DFT results

GGA-PBEsol gives the Σ3 (111)[1$\bar{1}$0] symmetric tilt grain boundary in fcc Au (pulled along its normal at 0 K with the lateral lattice held, 12-site bicrystal 2.9 Å across at its narrowest with boundaries 14 Å apart) (remark: not checked against measurements; too small to tell from the scatter between runs) a relative change in ideal tensile strength versus bulk loaded along the same direction in the primitive cell of -5.9 %.